Simulation summary

Compound & System & Functional & Remark & Gallium-69 contact hyperfine constant [MHz] & Ga-69 dipolar hyperfine constant A$_{dip}$ (A∥ = A$_{iso}$ + 2A_dip) [MHz] \\
\hline
α-GaN & $\mathrm{F_{N}}$-$\mathrm{F_{N}}$ associate, charge +1, spin 1/2, about C1 symmetry, nucleus: Ga with 4 N at 1.94 to 1.95 Å, 3.2 Å from the atom with the most spin & HSE & this charge is never the stable one; the isotropic part lacks core polarization & 62.5 & 4.47 \\